Calculated properties

At the r2SCAN+D4 level, P2BrCl7 in P2_1, no. 4 shows a net magnetization of 0.00 Bohr magnetons per atom.
According to r2SCAN+rVV10, Hg2TeCl2 in P21/m has a net magnetization of 0.00 Bohr magnetons per atom.
According to DFT-PBE, ZrI2Cl2 in P2/m, no. 10 has a net magnetization of 0.00 Bohr magnetons per atom.
According to DFT-PBE, LiZnN in F-43m has a net magnetization of 0.00 Bohr magnetons per atom.